DFT results

Crystal & Symmetry & Functional & ΔH_f [eV per atom] \\
\hline
Cu2InGaTe4 & I-42m & r2SCAN+rVV10 & -0.32 \\
InAsO4·H2O & P-1 & r2SCAN & -1.42 \\
PtNiSi2 & P21/m & r2SCAN & -0.59 \\
FeLaN2 & P3121 & r2SCAN & -1.01 \\
silver permanganate & P21/c & r2SCAN & -0.99 \\
TiAgF5 & Immm & r2SCAN & -2.96 \\
Ba2CaCuCr2F14 & C2/c & r2SCAN+U & -3.46 \\
samarium chromite & Pnma & r2SCAN+U & -3.20 \\